First-principles data

Calculations on F₃N₃S₃ (#148) with r²SCAN+rVV10 yield a heat of formation of -0.39 eV per atom. With r²SCAN, we obtain for Ca3CrN3 (Cmcm) a heat of formation of -1.09 eV per atom. With r²SCAN, we obtain for As₄Au₂TbY₃ (#194) a heat of formation of -1.36 eV per atom. Calculations on Au₃₁NiP₂₈PbSb₄Tl₁₅ (#6) with DFT-LDA yield a heat of formation of -0.12 eV per atom.